| compound | symmetry | method | remark | residual resistivity per at.% of excess Mo (dilute limit, with Mo on Si's site as the compensating defect, at the 8h Si site) [μΩ cm] |
|---|---|---|---|---|
| tetragonal pentamolybdenum trisilicide | I4/mcm | r2SCAN + defect scattering theory | not checked against measurements | 57.5 |